formula	symmetry	system	method	remark	result	observed
Hf2CN	P-3m1	neutral Hf vacancy, 36-atom cell, from the pure elements	PET-OMat-S (machine-learned potential)	-	formation energy 5.9 eV	-
Pt4GeSi3	Pmc2_1	N_{i}⁰, 32-atom cell, from the pure elements	PBE	doubtful: it includes the strain energy of another functional's geometry	formation energy 2.3 eV	-
NbMoCSi	P3m1	-	r2SCAN	doubtful: the average over energy may be far from the value at the Fermi level itself, and can even change the other way	density of states within about 0.4 eV of the Fermi level 0.584 states/eV per atom	-
VYSi2(010) slab	Pmc2_1	10.8 Å film	PBE	-	surface energy 1.4 J/m²	-
HgCdS2	Pmm2	As_{S} (site 2 of 6), 8.33% As	PBE	doubtful	net spin moment of the cell 0.334 μB; largest spin moment on one atom 0.084 μB	-
stishovite (SiO2)	-	(100) slab, 8.5 Å film	PBE	-	surface energy 1.0 J/m²	SiO2 (amorphous): mean surface energy 0.259 J/m² (296 K, surface enthalpy, dried precipitated silica gel, heat of solution calorimetry)
AuNi2(100) slab	C2/m	19.6 Å film	LDA	-	magnetic moment 0.4 μB per atom	-
GaInTe2	P-6m2	Cl_{Te} (next to 3 Ga), 1 in 16	PBE+D3	doubtful: it includes the strain energy of another functional's geometry	substitution energy 0.0 eV	-